DFT results

According to r2SCAN ΔSCF on r2SCAN+rVV10 geometries, a surface Al atom (bonded to 3 N, and to O of the adsorbate; level with the adsorbate-free surface's top heavy atom; one of 5 alike) beside reacted W(CO)6 (split into C6O5W (on Al and N) and O (on Al)) on bare, unpassivated (101̄0) AlN (adsorbed at a surface density of 1.08 × 10¹⁴ per cm²) (remark: its lab check passed, but had no case like this; other products may be lower) has an Al 2p3/2 CLS relative to the substrate component of 0.62 eV, an Al 2p3/2 initial-state shift vs. the substrate line of 0.50 eV and a relaxation contribution to the Al 2p3/2 chemical shift with respect to the substrate peak of 0.12 eV.
At the r2SCAN ΔSCF on r2SCAN+rVV10 geometries level, an Al atom (bonded to 3 Cl, and to N of the surface) of intact adsorbed AlCl3 on a-Si₃N₄ terminated by F (4.3 nm⁻²) and NH (4.3 nm⁻²) (adsorbed at a surface density of 0.86 × 10¹⁴ per cm²) (remark: not checked against measurements; one small patch, and a learned potential made the glass; the surface is metastable, as it has a lower form) shows a ΔEB(Al 2p3/2) relative to Al bound to 3 Cl in AlCl₃(g) of -3.03 eV, a ΔBE_initial(Al 2p3/2) vs. Al bonded to 3 Cl in AlCl₃(g) of -1.85 eV and a final-state contribution to the Al 2p3/2 core-level shift relative to Al bonded to 3 Cl in gas-phase AlCl₃ of -1.18 eV.
According to r2SCAN ΔSCF on r2SCAN+rVV10 geometries, a surface Al atom (bonded to 4 O; 2.4 Å below the adsorbate-free surface's top heavy atom) beside intact adsorbed AlCl3 on bare amorphous Al₂O₃ substrate (adsorbed at a surface density of 0.90 × 10¹⁴ per cm²) (remark: its lab check passed, but had no case like this; one small patch, and a learned potential made the glass; partly dissociated, with a bond stretched by over 18%; a bond of the surface opens) has an Al 2p3/2 CLS relative to the substrate component of 0.59 eV, an Al 2p3/2 initial-state shift vs. the substrate line of 0.52 eV and a relaxation contribution to the Al 2p3/2 chemical shift with respect to the substrate peak of 0.07 eV.
According to PBEsol ΔSCF on r2SCAN+rVV10 geometries, an Al atom (in AlCl2; bonded to 2 Cl, and to 2 O of the surface) of the adsorbed product of the step O-H* + AlCl3 → O-AlCl2* + HCl on OH/H-terminated Ge(100)-(2×1) (one of each per dimer, all OH on the same side of the dimer row) (adsorbed at a surface density of 0.78 × 10¹⁴ per cm²) (remark: not checked against measurements; the product may have lower forms) has a ΔEB(Al 2p3/2) relative to Al bound to 3 Cl in AlCl₃(g) of -3.59 eV.